DFT results

## m-zirconium(IV) oxide, strontium–silicon complex (SrZr–SiZr), charge -1, spin 1/2, about C1 symmetry, nucleus: Zr with 7 O at 2.08 to 2.27 Å, 2.27 Å from the atom with the most spin
HSE06 results
remark: this charge is never the stable one; the isotropic part is numerically unsure by about 3 MHz; the isotropic part lacks core polarization
⁹¹Zr hyperfine interaction tensor eigenvalue closest to zero: 9.88 MHz
A(⁹¹Zr) principal value (middle in magnitude): 10.8 MHz
largest-magnitude principal value of the ⁹¹Zr hyperfine tensor: 11.4 MHz

## HfZrO4 (hafnium zirconate) (space group Pc), vacancy–tantalum complex (VO–TaHf), polar orthorhombic phase, Hf and Zr in alternate (001) planes, charge 0, spin 1/2, on the O site with 2 Hf and 2 Zr at a mean 2.19 Å, about C1 symmetry, nucleus: Zr with 6 O at 2.07 to 2.21 Å, 3.32 Å from the atom with the most spin
HSE06 results
remark: hardly checked against measurements for such a metal; the isotropic part is numerically unsure by about 3 MHz; the isotropic part lacks core polarization
⁹¹Zr hyperfine interaction tensor eigenvalue closest to zero: 9.27 MHz
A(⁹¹Zr) principal value (middle in magnitude): 13.1 MHz
largest-magnitude principal value of the ⁹¹Zr hyperfine tensor: 14.1 MHz